DFT results

antiparallel bilayer of GaSe-type InS on ZrSe2 in AbC CbbC stacking, sites lettered from the bottom, anions in capitals, strained to a common lattice; HSE06-D3(BJ) on r2SCAN+rVV10 geometries (remark: not checked against measurements; sensitive to the layer spacing, which this method didn't relax); energy relative to AbC AccA stacking 121.61 meV per unit cell
bilayer of GaSe-type Ga2SSe (Se-Ga-Ga-S from the bottom) on SnS2 with its upper layer shifted 1/6 of the cell's long diagonal from AbC CbbC stacking, sites lettered from the bottom, anions in capitals, strained to a common lattice, AbC AccA is at 1/3; r2SCAN+rVV10 (remark: not checked against measurements); energy relative to AbC AccA stacking 43.61 meV per unit cell; interlayer separation measured between the facing planes of atoms 3.568 angstrom; electrostatic potential step Δφ across the slab (vacuum above minus below) -190.4 mV
a bilayer of GaSe-type Ga2SeTe (Te-Ga-Ga-Se from the bottom) on ZrSe2 in AbC BaaB stacking, sites lettered from the bottom, anions in capitals, strained to a common lattice; r2SCAN+rVV10 (remark: not checked against measurements; rough, as the gap is nearly or fully closed); energy relative to AbC AccA stacking 20.49 meV per unit cell; interlayer separation measured between the facing planes of atoms 3.430 angstrom; electrostatic potential step Δφ across the slab (vacuum above minus below) -287.4 mV; interlayer shear mode of rigid layers 9.9 cm⁻¹; layer-breathing mode (LBM) frequency for rigid layers 25.7 cm⁻¹; electron transfer from the bottom layer to the top layer -1.84 ×10¹² cm⁻²
a bilayer of GaSe-type GaInS2 (S-In-Ga-S from the bottom) on ZrS2 in AbC BaaB stacking, sites lettered from the bottom, anions in capitals, strained to a common lattice; rev-vdW-DF2 (remark: not checked against measurements); energy relative to AbC AccA stacking 14.03 meV per unit cell; interlayer separation measured between the facing planes of atoms 3.035 angstrom; electrostatic potential step Δφ across the slab (vacuum above minus below) 331.5 mV; interlayer shear mode of rigid layers 13.4 cm⁻¹; layer-breathing mode (LBM) frequency for rigid layers 32.8 cm⁻¹
bilayer of GaSe-type GaInSe2 (Se-Ga-In-Se from the bottom) on ZrSe2 midway between AbC AccA and AbC BaaB stacking, sites lettered from the bottom, anions in capitals, strained to a common lattice; HSE06-D3(BJ) on r2SCAN+rVV10 geometries (remark: not checked against measurements; sensitive to the layer spacing, which this method didn't relax); energy relative to AbC AccA stacking 30.72 meV per unit cell